First-principles data

4H-SiC in P63mc, vacancy of C next to a vacancy of Si, 4H polytype, charge +1, spin 3/2, on the hexagonal site of C and the hexagonal site of Si, about C3v symmetry, nucleus: C with 4 Si at 1.88 to 1.89 Å, 2.91 Å from the atom with the most spin, mean of 3 alike by HSE06 hybrid DFT (remark: a state with opposed spins is lower; not HSE06's ground state) => principal ¹³C hyperfine coupling constant of smallest magnitude 3.87 MHz, middle principal component of the carbon-13 HFC tensor (ordered by magnitude) 3.96 MHz, A(¹³C) principal value (largest in magnitude) 8.65 MHz, core-polarization correction to the ¹³C Fermi-contact hyperfine coupling -1.51 MHz